First-principles data

[r2SCAN on r2SCAN+rVV10 geometries] hydroxylated monoclinic HfO2(-111), with 2.3 terminal OH and 2.3 bridging OH per nm², N atom (in C3H8HfN; bonded to 2 C and Hf) of the adsorbed product of the step O-H* + (O)2Hf(NEtMe)2* → (O)3Hf(NEtMe)* + HNEtMe (earlier: Hf(NEtMe)4 binds at O-H and loses NEtMe as HNEtMe, then the grafted group loses NEtMe as HNEtMe to another O-H), coverage 0.76 per nm² (remark: the product may have lower forms): ground-state q_Bader(N) = -1.32 e, QTAIM charge of N in the presence of the core hole, including the hole's charge = -1.21 e, adsorbate Bader electron gain in the core-hole state (overstates charge transfer) = 0.25
[transition-state theory on r2SCAN+rVV10] amorphous SiO₂ after drying, with exposed, strained Si and a free OH coverage of 1.4 per nm², reaction O-H* + Hf(NMe2)4 → O-Hf(NMe2)3* + HNMe2 (Hf(NMe2)4 = tetrakis(dimethylamido)hafnium) at a full inhibitor layer of butanethiol (bound by BuSH → C4H9S* + H*; 0.7 per nm²), 1.45 nm² cell, gas at 10 Pa (remark: not checked against measurements; from a constrained structure, not a true saddle; one patch of a glass that a learned potential made; the slab has a lower form; with estimated vibrations): Arrhenius activation energy for reaction from the adsorbed state (250 °C) = 1.11 eV, log10 of the pre-exponential factor for the reaction from the adsorbed state in s⁻¹ at 250 °C = 13.1, base-10 logarithm of the unimolecular rate constant from the adsorbed state in s⁻¹ at 250 °C = 2.4, log10(k_rev/s⁻¹) at 250 °C = 1.3, log10 of the fraction of impinging molecules that react at 250 °C = -2.7